Computed values

| formula | functional | remark | standard deviation across sites of the occupied Kohn–Sham hydrogen level, in the -1 charge state [eV] |
|---|---|---|---|
| a-In-Hf-O (In:Hf = 5:1) containing an H_i defect | HSE06 | a learned potential made the glass; probably too shallow; leaves out levels buried in the valence band | 0.17 |